## amorphous InGaZnO4 of low density (4.75 g/cm³), O atom (bonded to 2 Ga and 1 Zn; 3.11 Å from the defect) at an O vacancy holding two H (charge +2; as one H on metal and a hydroxyl; the missing O was bonded to 2 In and 1 Zn; nearest metals In at 2.0 Å, Zn at 2.5 Å, Zn at 2.8 Å, Zn at 3.7 Å and Ga at 4.0 Å)
r2SCAN meta-GGA results
remark: not checked against measurements; a learned potential made the glass; includes a lasting rearrangement of the glass; without the cell's charged background, about 0.2 eV higher per unit of positive charge; with the core hole its sign may differ
initial-state O 1s binding-energy shift (relative to its element's mean in the defect-free film): -0.07 eV
initial-state O 1s binding-energy shift (relative to the same atom without the defect): 0.20 eV

## a-InGaZnO (In:Ga:Zn = 1:1:4), O atom (bonded to 1 Ga and 2 Zn; to 1 Ga and 3 Zn without the defect; 3.37 Å from the defect) at an O vacancy (charge +2; the missing O was bonded to 1 In and 3 Zn; nearest metals Zn at 2.0 Å, Zn at 2.3 Å, In at 2.4 Å, Zn at 2.6 Å and Zn at 3.3 Å)
r2SCAN meta-GGA results
remark: not checked against measurements; a learned potential made the glass; without the cell's charged background, about 0.2 eV higher per unit of positive charge; with the core hole its sign may differ
initial-state O 1s binding-energy shift (relative to its element's mean in the defect-free film): -0.13 eV
initial-state O 1s binding-energy shift (relative to the same atom without the defect): -0.33 eV

## a-InGaZnO (In:Ga:Zn = 3:1:2), O atom (bonded to 1 In and 2 Zn; to 1 In and 3 Zn without the defect; 1.72 Å from the defect) at interstitial H (charge -1; as a hydroxyl; nearest metals Zn at 2.4 Å, Zn at 2.4 Å, Zn at 2.5 Å, In at 2.8 Å and In at 2.9 Å)
r2SCAN meta-GGA results
remark: not checked against measurements; a learned potential made the glass; metals trap two of the electrons, and in HSE06 such forms are almost never as stable as charge +1; without the cell's charged background, about 0.2 eV higher per unit of positive charge; with the core hole its sign may differ
initial-state O 1s binding-energy shift (relative to its element's mean in the defect-free film): -0.38 eV
initial-state O 1s binding-energy shift (relative to the same atom without the defect): -0.53 eV

## Ga2O3 in the amorphous state, O atom (bonded to 3 Ga; 3.86 Å from the defect) at an O vacancy (charge +2; the missing O was bonded to 3 Ga; nearest metals Ga at 2.1 Å, Ga at 2.1 Å, Ga at 2.3 Å, Ga at 2.7 Å and Ga at 3.1 Å)
r2SCAN meta-GGA results
remark: not checked against measurements; a learned potential made the glass; without the cell's charged background, about 0.2 eV higher per unit of positive charge; with the core hole its sign may differ
initial-state O 1s binding-energy shift (relative to its element's mean in the defect-free film): -0.11 eV
initial-state O 1s binding-energy shift (relative to the same atom without the defect): 0.09 eV